Simulation summary

| compound | space group | case | functional | work function [eV] |
|---|---|---|---|---|
| Nb4BeSi | P4/mcc | (110) surface | r2SCAN | 3.68 |
| BaIn | Cmcm | (010) surface | PBEsol | 2.14 |
| Mn2Nb5O4 | I4/mmm | (114) surface, no spin | r2SCAN | 4.35 |
| ScPt2Sn(2 1 1) | Fm-3m | - | r2SCAN | 4.02 |